r²SCAN predicts that the (111) surface of Cu2MnSn in Fm-3m (ending in half a plane of Sn over Cu) has a moment within spheres of topmost atoms (Mn) of 4.03 μB. r²SCAN gives La₃MnAlS₇ (10-10) in P6₃ (terminated by S over S and La) a moment within spheres of topmost atoms (Mn) of 4.20 μB. r²SCAN gives BaCuF₄ (010) in Cmc2₁ (terminated by F over F and Ba) a moment within spheres of topmost atoms (Cu) of 0.73 μB. r²SCAN+U gives β-calcium chromite (001) (terminated by O over CaO) a moment within spheres of topmost atoms (Cr) of 2.34 μB.